DFT results

cubic Ba8Ru4TaW3O24 in Pm-3m by r2SCAN → average volume per atom 13 A^3/atom